Compound & Space group & Theory & Mass per unit volume [g/cm³] & Energy above the lowest-energy combination of other phases [meV/atom] \\
\hline
MgFeCrO4 & Imma & r²SCAN+U+rVV10 & 4.42 & 22 \\